Calculated properties

β-Si3N4(0001) with NH2 and NH coverages of 6.0 and 6.0 nm⁻², band of the N-H stretch of hydrogen-bonded NH2 bonded to Hf and Si (one mode per cell) at the reacting site before the step N-HfCl(NH2)2* + NH3 → N-Hf(NH2)3* + HCl (earlier: HfCl4 binds at N-H and loses Cl as HCl, then NH3 replaces the grafted group's Cl with NH2, releasing HCl (twice)), 1.5 nm² cell
functional: r2SCAN+rVV10
remark: such values missed their lab check in r2SCAN+rVV10
harmonic vibrational frequency: 3172 1/cm
harmonic band position after H → D exchange: 2307 1/cm

Si3N4/Al0.25Ga0.75N system (polar Al0.25Ga0.75N orientations), Al atom (bonded to 4 N at 1.87 to 1.93 Å; 2.0 Å from the defect's centre; 3.1 Å into the Al0.25Ga0.75N from the interface at the N face (000-1) of Al0.25Ga0.75N) at interstitial H (charge +1; 5.1 Å into the Al0.25Ga0.75N from the interface at the N face (000-1) of Al0.25Ga0.75N) in a stack
functional: r2SCAN ΔSCF on HSE06 geometries
remark: atoms' shifts narrowly missed their lab check; one small model of the interface; the frozen core made Al's shifts 12% off in test molecules
Al 2p BE shift (reference: mean line position inside defect-free Al0.25Ga0.75N): 0.58 eV

Mo on the Rh site at the coincidence interface between RhAl(110) and O-terminated α-quartz SiO2(0001), one solute atom per 1.25 nm², matched at 10:6 surface cells, rotated by 0°, SiO2 strained by 0.9% and -1.1%
functional: r2SCAN meta-GGA
remark: not checked against measurements; an idealized interface, with no sites tried inside the SiO2; the partner has distorted
lowest segregation energy, referenced to a substitutional site in bulk RhAl (negative values favour segregation): -1.93 eV

fluorinated monoclinic HfO2(-111), with 18.3 F per nm², surface Hf atom (bonded to 3 O and 4 F, and to N of the adsorbate; 2.1 Å below the adsorbate-free surface's top heavy atom) beside intact adsorbed NH3, coverage 0.76 per nm²
functional: HSE06 ΔSCF on r2SCAN+rVV10 geometries
remark: its lab check passed, but had no case like this; the surface is metastable, as it has a lower form; a bond of the surface opens; less sure for a transition metal in a compound
XPS chemical shift of Hf 4f7/2 from the substrate component: 1.05 eV

monoclinic zirconium(IV) oxide, titanium incorporated on the zirconium sublattice neighboring an oxygen self-interstitial, charge +1, spin 1/2, about C1 symmetry, nucleus: Zr with 8 O at 2.05 to 2.78 Å, 2.78 Å from the atom with the most spin
functional: HSE06 hybrid DFT
remark: the isotropic part is numerically unsure by about 3 MHz; the isotropic part lacks core polarization
⁹¹Zr hyperfine interaction tensor eigenvalue closest to zero: -0.63 MHz
intermediate-magnitude principal value of the ⁹¹Zr hyperfine tensor: -1.55 MHz
largest-magnitude principal value of the ⁹¹Zr hyperfine tensor: -6.05 MHz

a 4-layer stack of GaS in AbbA CaaC AccA CbbC stacking, sites lettered from the bottom, anions in capitals
functional: rev-vdW-DF2
remark: not checked against measurements; this method probably binds layers somewhat too strongly
layer-layer binding energy per vdW interface: 15.84 meV/Å²

Zn-doped Σ9 (114)[1-10] symmetric tilt grain boundary of fcc Rh, one solute atom per 1.23 nm²
functional: r2SCAN meta-GGA
remark: only its sign was checked against measurements; the host has moments that may be an artifact; the fracture surfaces are metastable
Rice-Wang ΔW_sep per solute, no solute migration to a better surface site after cleavage (< 0 embrittling): -0.05 eV
change in work of separation per unit area (solute left in its as-cleaved position): -0.01 J/m²

quartz (silicon(IV) oxide) (space group P3_221), carbon incorporated on the silicon sublattice neighboring an oxygen monovacancy, net spin 0 μB at charge 0 and 1 μB at charge -1, in a metastable form at charge 0
functional: HSE06 hybrid DFT
remark: it has rearranged away from the named sites; such values missed their lab check
photoluminescence linewidth at 0 K for recombination of a conduction-band electron with the defect in charge state 0: 0.67 eV
emission FWHM at 0 K for hole capture in charge state -1: 0.68 eV

SiH3N(CH3)2* → SiH2N(CH3)2* + H* step on Si-terminated NiSi2(111) at a N(CH3)2 precoverage of 3.5 nm⁻², 1.15 nm² cell
functional: r2SCAN+rVV10//rev-vdW-DF2
remark: the same calculation in rev-vdW-DF2 missed its lab check on clean surfaces' barriers; it binds differently on the clean surface
difference in gas-referenced transition-state energy between the covered and clean surfaces (covered − clean): 1.11 eV

one additional S atom incorporated in an amorphous TiN matrix, in one cell, at the most stable site, with nearby atoms Ti 2.39, Ti 2.50, Ti 2.53, Ti 2.55, Ti 2.62, Ti 2.71 Å away, without zero-point energy
functional: r2SCAN meta-GGA
remark: not checked against measurements; a site's energy may be too low, if the glass itself settled; a most stable site has a host atom moved to another place, and a lower one may have been missed; a learned potential made the glass
solution energy per atom at the most stable site relative to triplet S2 gas: -3.45 eV

first-order saddle point on the gas-phase ligand-exchange pathway from NbF5 + In(CH3)3 to Nb(CH3)F4 + In(CH3)2F, singlet path, step 2 of 2
functional: ωB97X-D3(BJ)
Nb–F distance (bond broken in the reaction): 2.11 angstrom
MBO of the Nb–F bond that breaks in the reaction: 0.41
In–C distance (bond broken in the reaction): 2.97 angstrom
MBO of the In–C bond that breaks in the reaction: 0.10
Nb–C distance (bond formed in the reaction): 2.21 angstrom
Mayer bond index of the Nb-C bond that the reaction creates: 1.01

gaseous Nb(NEt2), name: (diethylamido)niobium
functional: binary-encounter-Bethe (BEB) theory on G0W0 levels//ωB97X-D3(BJ)
remark: not checked against measurements
total ionisation cross section σ_ion for 8 eV electrons: 1.25 Å²
total ionisation cross section σ_ion for 10 eV electrons: 2.93 Å²
total ionisation cross section σ_ion for 12 eV electrons: 4.48 Å²
total ionisation cross section σ_ion for 15 eV electrons: 7.19 Å²
total ionisation cross section σ_ion for 20 eV electrons: 11.8 Å²
total ionisation cross section σ_ion for 30 eV electrons: 17.9 Å²

pristine Ir(111), band of the antisymmetric C-H stretch of CH2 bonded to C and Ir (one mode per cell) at the reacting site after the step Ru(EtCp)2 → C14H17Ru* + H* (Ru(EtCp)2 dissociates at a C-H bond of an ethyl's CH3), 1.0 nm² cell
functional: rev-vdW-DF2
remark: the product may have lower forms
average bond length for the stretching mode: 1.105 angstrom

a-InZnO (In:Zn = 1:3), Zn atom (bonded to 5 O; 3.82 Å from the defect) at interstitial H (charge -1; as H on metal; nearest metals Zn at 1.6 Å, Zn at 1.9 Å, In at 2.2 Å, Zn at 3.0 Å and Zn at 3.1 Å)
functional: HSE06 on r2SCAN geometries
remark: such values missed their lab check; a learned potential made the glass; usually not the lowest form at this charge
⁶⁷Zn C_Q: 17.5 MHz

cleavage of the Si–H bond in Si(SiH3)3-H (Si cluster model) by aqueous HF2⁻, 4 further explicit waters, etchant at 1 mol/L, associative path
functional: r2SCAN-D4/SMD//B3LYP-D4
remark: this method missed its lab check
Gibbs free energy barrier at 25 °C (largest rise from the reactants or any preceding minimum): 82.7 kJ/mol
log10 of the reaction rate per bond in 1/s from the Eyring equation at 25 °C with 1 M etchant: -1.7

Ir in place of one Nb atom 0.7 Å below the Si-terminated NbSi2(10-12) surface
functional: BEEF-vdW on rescaled rev-vdW-DF2 geometries
remark: the same calculation in rev-vdW-DF2 missed its lab check on pure metals
substitution energy of Ir for Nb relative to bulk Ir and bulk Nb: -0.26 eV
segregation energy E_seg with respect to the same type of site at a depth of 4.1 Å (negative if this site is favoured): -1.25 eV

pristine C54 TiSi2(001), Si atom (in CH3Cl2Si; bonded to C and 2 Cl, and to Si of the surface) of reacted SiMeCl3 (split into CH3Cl2Si (on Si and Ti) and Cl (on Ti)), coverage 0.64 per nm²
functional: RPBE ΔSCF on r2SCAN+rVV10 geometries
remark: not checked against measurements; the thin slab distorts; the surface is metastable, as it has a lower form; other products may be lower
core-level Si 2p3/2 binding-energy shift (relative to Si bonded to C and 3 Cl in gaseous SiMeCl3, after adding the adsorbate-free surface's work function): -3.66 eV

aluminium nitride, magnesium incorporated on the aluminum sublattice neighboring titanium incorporated on the aluminum sublattice, charge +1, spin 1/2, about Cs symmetry, nucleus: N with 3 Al at 1.91 Å and 1 Mg at 2.21 Å, with the most spin
functional: DD-PBE0 on HSE06 geometries
isotropic part of the nitrogen-14 hyperfine tensor: 16.0 MHz
¹⁴N dipolar HFCC A_dip (A∥ = A_iso + 2A_dip): 30.9 MHz
¹⁴N nuclear quadrupole coupling constant: 5.21 MHz
N↑ − N↓ in the atom's Voronoi cell: 0.652 electrons

a-GaZnO (Ga:Zn = 1:5), O atom (bonded to 4 Zn; to 5 Zn without the defect; 3.74 Å from the defect) at interstitial H (charge -1; as a hydroxyl; nearest metals Zn at 2.3 Å, Zn at 2.4 Å, Zn at 2.6 Å, Ga at 2.6 Å and Zn at 2.6 Å)
functional: r2SCAN meta-GGA
remark: such values missed their lab check; a learned potential made the glass; metals trap two of the electrons, and in HSE06 such forms are almost never as stable as charge +1; includes a lasting rearrangement of the glass; the sign means little, as η is near 1
nuclear quadrupole coupling constant C_Q of ¹⁷O: 2.04 MHz
quadrupolar asymmetry: 0.99

a-InZnO (In:Zn = 1:1), O atom (of a hydroxyl; neighbours Zn at 1.99 Å (which has 4 O), Zn at 2.02 Å (5 O), Zn at 2.08 Å (4 O); H at 0.985 Å; 0.99 Å from the defect) at interstitial H (charge -1; as a hydroxyl; nearest metals In at 2.2 Å, Zn at 2.3 Å, Zn at 2.3 Å, Zn at 2.5 Å and Zn at 2.8 Å)
functional: HSE06 on r2SCAN geometries
remark: such values missed their lab check; a learned potential made the glass; it may ionize in a larger cell; metals trap two of the electrons, and in HSE06 such forms are almost never as stable as charge +1
nuclear quadrupole coupling constant C_Q of ¹⁷O: -5.02 MHz
quadrupolar asymmetry: 0.31

interstitial N inside the layer in free-standing monolayer InSe
functional: HSE06 hybrid DFT
remark: not checked against measurements
binding energy of the free neutral atom to the sheet (positive if bound): 2.06 eV

self-standing graphene sheet, one impact of a neutral 50 eV Ar atom, incident at 55° from the normal, on a line that passes 1.92 Å from C at the top and 1.27 Å from C at the top, slab at 0 K, at the moment of the greatest force on the projectile
functional: r2SCAN+rVV10 on r2SCAN geometries
remark: not checked against measurements; one trajectory, not a mean
PE vs. resting slab + distant projectile: 10.75 eV

a-InZnO (In:Zn = 2:1), random O atom, defect-free
functional: LAK with a full core hole on r2SCAN geometries
remark: such values missed their lab check; a learned potential made the glass
normalized first moment of the O K-edge XAS over 528–548 eV (1 eV broadening, energy axis aligned to the experimental ZnO peak, highest of 64 sites): 538.92 eV
1σ spread of the O K-edge absorption centroid over 64 sites: 0.21 eV
E_centroid (O K-edge XAS, 528–548 eV, 1 eV broadening, calibrated to expt. ZnO peak, avg. of the 4 sites bonded to 2 In + 1 Zn): 538.43 eV
E_centroid (O K-edge XAS, 528–548 eV, 1 eV broadening, calibrated to expt. ZnO peak, avg. of the 9 sites bonded to 2 In + 2 Zn): 538.40 eV
O K-edge XAS centroid (528–548 eV, 1 eV broadening, calibrated to the measured ZnO peak, averaged over the 10 O sites bonded to 3 In): 538.22 eV
E_centroid (O K-edge XAS, 528–548 eV, 1 eV broadening, calibrated to expt. ZnO peak, avg. of the 26 sites bonded to 3 In + 1 Zn): 538.23 eV

Mo (space group Im-3m), Be on Mo's site
functional: RPBE on r2SCAN geometries
remark: not checked against measurements
heat of solution of Be from bulk beryllium: 0.57 eV

an SnS-type monolayer of PbSnS2 (Sn and S above, Pb and S below), in a form with the polar displacement along the diagonal, on its own relaxed lattice
functional: DFT-LDA
remark: not checked against measurements
energy difference ΔE relative to the polar phase: 0.32 meV per 4-atom cell

H3PO4 attack on a Ge(OH)3-OGe(OH)3 cluster representing GeO2 with Ge–O bond rupture in aqueous medium, 6 further explicit waters, etchant at 1 mol/L, associative path
functional: r2SCAN-D4/SMD//B3LYP-D4
remark: this method missed its lab check
free energy of the pre-reaction complex with respect to the isolated reactants at 25 °C: 2.2 kJ/mol
G(TS1) − G(separated reactants) for Ge–O formation at 25 °C: 32.9 kJ/mol
G(first intermediate, adduct) − G(separated reactants) at 25 °C: 22.0 kJ/mol
G(INT2, adduct) − G(separated reactants) at 25 °C: 17.5 kJ/mol
relative free energy of the product complex (PC) at 25 °C, with the sum of the isolated reactants set to zero: -2.7 kJ/mol

reaction Ru(chd)(CO)3* → Ru(cyclo[CH2CHCHCHCHCH])(CO)3* + H* on Ru(10-15) precovered with 5.9 NH per nm², 1.69 nm² cell, chd: 1,3-cyclohexadiene
functional: rev-vdW-DF2
remark: the layer rearranges into a higher form than its reference, and a lower one may exist; the search may have missed a lower arrangement of the layer; DFT didn't follow the whole path
transition-state C–H bond length for the bond being broken: 1.64 angstrom
imaginary frequency of the transition state (magnitude, rigid slab): 984 1/cm
net atomic Bader charges summed over the adsorbate in the transition state: -1.38 e
zero-point energy contribution to the forward activation barrier: -0.23 eV

Cl_1 on clean MgO(100)
functional: DFT (PBEsol)
remark: not checked against measurements
adsorption energy relative to the free atom (negative = bound): -1.505 eV

2-atom W cluster on hydroxylated α-Al2O3(0001), with 15.3 bridging OH per nm², lowest form found, unreacted with the surface
functional: DFT (PBEsol)
remark: the same calculation in r2SCAN+rVV10 missed its lab check; may include a change of the surface itself; the intact adatom is only metastable; rests on an intact structure that is metastable against reacting with the surface
E_b/n relative to isolated adatoms (positive = attractive): 2.36 eV
energy to remove one atom from the cluster as an isolated adatom: 4.71 eV

gaseous CH2=NH, name: methanimine
functional: G0W0@ωB97X-D3(BJ)//ωB97X-D3(BJ)
negative of the energy of occupied level 1 relative to vacuum, counted from the highest, degenerate levels grouped: 10.9 eV
negative of the energy of occupied level 2 relative to vacuum, counted from the highest, degenerate levels grouped: 12.5 eV
negative of the energy of occupied level 3 relative to vacuum, counted from the highest, degenerate levels grouped: 15.5 eV
negative of the energy of occupied level 4 relative to vacuum, counted from the highest, degenerate levels grouped: 17.5 eV

the aqueous equilibrium [Rh(H2O)6]³⁺ + C2H4NO2⁻ ⇌ [Rh(C2H4NO2)(H2O)4]²⁺ + 2 H2O, ligand, in any protonation state: glycinate
functional: ωB97M-V/SMD//B3LYP-D4 with no outer waters
remark: this method missed its lab check; the method's mean absolute error on like measurements is 9.3 log units
log₁₀ K_bind (25 °C): 31.2
Δ_rG° at 25 °C: -178.3 kJ/mol

CH2CCHCCH on Al/Cu-terminated η2-CuAl(001) (axis setting b < c < a)
functional: r2SCAN+rVV10//rev-vdW-DF2
remark: the same calculation in rev-vdW-DF2 missed its lab check on binding energies
harmonic free energy of adsorption at 10 Pa and 200 °C: -1.54 eV
harmonic free energy of adsorption at 10 Pa and 300 °C: -1.22 eV
harmonic free energy of adsorption at 10 Pa and 400 °C: -0.91 eV